hydrogen interstitial defect in amorphous In-Ga-Zn oxide of metal composition In:Ga:Zn = 1:1:2 (realization no. 6 of the 162-atom cell, electron chemical potential at the CBM, atomic reference ½H2) was studied in HSE06 (remark: a learned potential made the glass; the activation energy is too high, to judge by measurements), where its lowest formation energy plus long-range migration barrier (charge +1) equals 0.19 eV. Within r2SCAN, amorphous InGaZnO4 containing an H_i defect (realization no. 4 of the 168-atom cell, electron chemical potential at the CBM, atomic reference ½H2) (remark: a learned potential made the glass; the activation energy is too high, to judge by measurements) is found to have a lowest formation energy plus long-range migration barrier (charge +1) of 0.16 eV. interstitial H in amorphous Ga-Zn oxide (Ga:Zn = 1:5) (150-atom sample no. 7, Fermi level at the conduction band minimum, against ½H2) was studied in HSE06 (remark: a learned potential made the glass; the activation energy is too high, to judge by measurements), where its lowest formation energy plus long-range migration barrier (charge +1) equals 0.36 eV. hydrogen interstitial defect in amorphous In-Al-Zn oxide of metal composition In:Al:Zn = 3:1:2 (mean over samples, Fermi level at the conduction band minimum, against ½H2) was studied in DD-PBE0 (remark: a learned potential made the glass; the activation energy is too high, to judge by measurements on In-Ga-Zn oxides), where its lowest formation energy plus long-range migration barrier (charge +1) equals 0.62 eV.